Calculated properties

According to MEAM (force field), Mn6Fe6CoNi2 [Cm] has a shear sound speed (polycrystalline) of 2.548 km s⁻¹ and a θ_D from elastic constants of 374.3 K.

According to GGA-PBEsol, InPd4Bi3 [Imm2] has a shear sound speed (polycrystalline) of 1.479 km s⁻¹ and a θ_D from elastic constants of 179.3 K.

At the MACE-MPA-0 (machine-learned potential) level, Sc5Bi3SbTe [Cm] shows a shear sound speed (polycrystalline) of 2.348 km s⁻¹ and a θ_D from elastic constants of 259.5 K.

At the r²SCAN level, Pt7ZnCu [P312] shows a shear sound speed (polycrystalline) of 2.035 km s⁻¹ and a θ_D from elastic constants of 278.3 K.